crystal	symmetry	case	method	remark	result
Rh2IrCoTi2	P2/c, no. 13	-	r2SCAN meta-GGA	-	density of states N(E) averaged over approximately E_F ± 0.4 eV 0.754 states/eV per atom
ScNi2P2	P-3m1	-	HSE06 hybrid DFT	-	density of states N(E) averaged over approximately E_F ± 0.4 eV 0.537 states/eV per atom
SnWS2Se2	P-6m2, no. 187	Pb-for-Sn substitution (PbSn), substituted fraction x = 1/4	rVV10	-	density of states N(E) averaged over approximately E_F ± 0.4 eV 0.396 states/eV per atom
(11-20)-oriented ordered Hg0.25Zn0.75Se surface	P3m1, no. 156	10.1 Å thick film	HSE06 hybrid DFT	-	electron affinity (EA) 3.94 eV
(1 0 0)-oriented Pd4La2P3 surface	I-4m2, no. 119	4.2 Å thick film	r2SCAN meta-GGA	-	specific surface energy 1.37 J m-2
CaMnReO8	Cm	-	r2SCAN+rVV10	-	mixing energy relative to CaMn2O8 and CaRe2O8 in the P-3m1 structure -2.360 meV atom⁻¹
wolframite-type gallium niobate	-	-	HISS+SOC	-	computed band gap E_g 5.57 eV
(11-20)-oriented Y2PTe surface	P6_3/mmc, no. 194	10.1 Å thick film	MS-B86bl	doubtful: it includes the strain energy of another functional's geometry	specific surface energy 1.01 J m-2
InPd6Sb	P4/mmm, no. 123	neutral Pd vacancy (VPd) (site 2 of 2), 32 atoms/cell	DFT (PBEsol)	-	density of states N(E) averaged over approximately E_F ± 0.4 eV 0.436 states/eV per atom
Pd6Ba2SiP	R-3m, no. 166	neutral interstitial P (P_i), 30 atoms/cell	HSE06 hybrid DFT	-	density of states N(E) averaged over approximately E_F ± 0.4 eV 0.270 states/eV per atom
Hf5MnFe4	P4/mmm	(101) surface, 12.2 Å film	DFT (PBEsol)	-	specific surface energy 2.98 J m-2
(1 0 0)-oriented Fr5HF4 surface	I4/m, no. 87	9.7 Å thick film	HSE12+SOC	-	computed lowest direct band-gap energy E_dir 3.723 eV